Crystal  Space group  Functional  Remark  Energy relative to the R3m structure [meV/atom]
GaSCl  P2₁/m  N12  doubtful: it includes the strain energy of another functional's geometry  1.77
rock-salt HgS  -  PET-OMAD-S (machine-learned potential)  -  114.0
SrBi₂S₄  R3̄m  LDA  doubtful: it includes the strain energy of another functional's geometry  -159.5
AgBiTe2  P4/mmm  HSE06  doubtful: it includes the strain energy of another functional's geometry  -20.70
ZnSnN2  P21/c  r2SCAN+rVV10  doubtful: it includes the strain energy of another functional's geometry  -43.18